We ran DFT-r2SCAN on the (210) surface of SrH(OH) [P4/nmm] and found that its surface energy is 0.5 J/m2.
When the (131) facet of orthorhombic Fe<sub>2</sub>Ni [Cmcm] is calculated with RPBE, the adsorption energy of whole H2O in RPBE is -0.20 eV.
We ran DFT-r2SCAN on BaCr2O4 [Pmmn] and found that its lead of the lowest order, collinear or not, over parallel spins is 35 meV per magnetic atom.
When monoclinic MnH2P2O7 [C2/c] is calculated with r2SCAN+U, the energy of formation is -2.1 eV/atom.
When tetragonal BeCdSn<sub>2</sub>As<sub>4</sub> [I-4] is calculated with r2SCAN+rVV10, the density is 5.51 g/cm³, the energy above competing phases is 22 meV/atom and the cohesive energy is 3.25 eV/atom.
We ran r2SCAN+U on the Vac<sub>O</sub><sup>0</sup> defect in monoclinic Cu<sub>2</sub>CoB<sub>2</sub>O<sub>6</sub> [P2<sub>1</sub>/c] and found that its change of the net moment by a vacancy is 2 μB.
When rhombohedral Rb<sub>2</sub>Pt<sub>2</sub>Ge [R-3m] is calculated with r2SCAN+rVV10, the net moment is 0.0 μB/atom.
When trigonal ZrAl<sub>4</sub>C<sub>4</sub> [P-3m1] is calculated with DFT-r2SCAN, the shear modulus is 130 GPa and the Young's modulus is 316 GPa.